Simulation summary

BaZn2Bi2 (space group P-3m1), In substituting for Zn (In_Zn), 1 in 12
functional: hybrid DFT (HSE06)
electronic DOS in a window of about ±0.4 eV centered on the Fermi energy: 0.138 states/eV per atom

Ta4CoSi (space group I422), (100) face, 12.2 Å film
functional: DFT (LDA)
remark: doubtful: it includes the strain energy of another functional's geometry
surface energy σ: 3.37 J m⁻²

RuRh (space group P-3m1)
functional: optB88-vdW
electronic DOS in a window of about ±0.4 eV centered on the Fermi energy: 1.194 states/eV per atom

VPd2Cu (space group P4/mmm)
functional: DFT (r2SCAN)
ΔEf: -0.19 eV per atom

Pb4O2SBr2 (space group C2/m), (010) face, 4.1 Å film
functional: HISS
electron affinity (EA): 2.56 eV

ilmenite-type ZnSiO3 (space group R-3)
functional: TASK
computed widest band gap in the vicinity of the Fermi level: 5.894 eV
computed HOMO-LUMO gap: 5.894 eV

Hf4N5 (space group I4/m), P substituting for N (P_N) (4-fold site), 1 in 20
functional: PET-OMat-S (machine-learned potential)
substitutional energy: 2.46 eV

Ti2Rh6B (space group Fm-3m), (111) face, 18.0 Å film
functional: DFT (r2SCAN)
electronic DOS in a window of about ±0.2 eV centered on the Fermi energy: 0.729 states/eV per atom

LaSc3O6 (space group R3), Lu substituting for La (Lu_La), 1 in 4
functional: DFT (r2SCAN)
unit-cell edge length a: 5.513 Å
cell parameter along the c axis: 14.31 Å
mean dopant–neighbour distance over the 3 closest atoms: 2.190 Å
relative variation of the volume per atom: -1.106 %

VCo4Al5 (space group P4/mmm)
functional: hybrid DFT (HSE06)
computed band gap Eg: 0.00 eV

ordered Hf0.5Ti0.5N (space group P-3m1), (10-10) face, 3.6 Å film
functional: DFT (r2SCAN)
surface energy σ: 2.81 J m⁻²

Pd5Se (space group C2/m), (010) face, 8.7 Å film
functional: r²SCAN+D3(BJ)
WF: 4.97 eV

CuAsF5 (space group C2/c), freestanding sheet, 2 layers
functional: HSEsol
remark: not the ground state
electron affinity (EA): 5.99 eV

Ti6WAl5 (space group Cmmm), (010) face, 6.2 Å film
functional: DFT (r2SCAN)
WF: 4.43 eV

MgPbS2 (space group C2/m)
functional: mBEEF
computed min. direct gap: 2.341 eV

HfZr2Ru3 (space group P-3m1), (10-10) face, 11.8 Å film
functional: HISS
electronic DOS in a window of about ±0.2 eV centered on the Fermi energy: 0.260 states/eV per atom